- Sn4GeTe5 in R-3m, rhombohedral, (11-20) surface plane, 4.4 Å film: DFT (PBEsol) E_vac − E_CBM 3.87 eV